Computed values

AlHf2Nb (Cmcm, #63) by HISS -> electronic density of states near the Fermi level (within about 0.4 eV) 0.654 states/eV per atom
Hf2O6PbSr (Imm2, #44) by ωB97X -> computed widest gap in the density of states around EF 9.424 eV, computed occupied-unoccupied gap 9.424 eV
In2P2Sr (R-3m, #166), Sn at the In position (SnIn), 1-in-14 replacement by DFT (LDA) (remark: doubtful: it includes the strain energy of another functional's geometry) -> substitution energy E_sub 0.89 eV
SnGe5S3Te3 (P1), Al substituting for Ge (site 3 of 5), 1 in 10 by hybrid DFT (HSE06) (remark: doubtful: it includes the strain energy of another functional's geometry) -> substitution energy E_sub -0.46 eV
La4RhPd (P4/mcc) by hybrid DFT (HSE06) -> computed band gap 0.00 eV
Ir4P4ScTa2Y (Pm, #6) by DFT (LDA) (remark: doubtful: it includes the strain energy of another functional's geometry) -> enthalpy of formation -0.76 eV/atom
MnCo5 (P4/mmm) by DFT (PBEsol) (remark: doubtful) -> electronic density of states near the Fermi level (within about 0.2 eV) 1.420 states/eV per atom, DOS spin polarization near EF -31.17 %, Hill shear modulus 130.7 GPa, aggregate Young's modulus Y (VRH) 331.7 GPa, elastic modulus C11 459.4 GPa, elastic modulus C12 72.86 GPa
GaHf2Zn2 (Cmmm, #65), (110) surface, 8.0 Å thick by hybrid DFT (HSE06) -> electronic density of states near the Fermi level (within about 0.2 eV) 0.643 states/eV per atom
AuNi2Sn2 (P3m1, #156), (11-20) surface, 6.4 Å thick by hybrid DFT (HSE06) -> computed band gap 0.00 eV
nickel metasilicate (C2/c, #15) by DFT (PBEsol) (remark: doubtful) -> average electron effective mass 6.73 m₀
BrCl2RbSr (P4/mbm, #127) by DFT (PBEsol) -> enthalpy of formation -2.25 eV/atom
Mo3Si4Zr2 (P21/c, #14), (010) surface, 10.1 Å thick by DFT (PBEsol) -> computed band gap 0.00 eV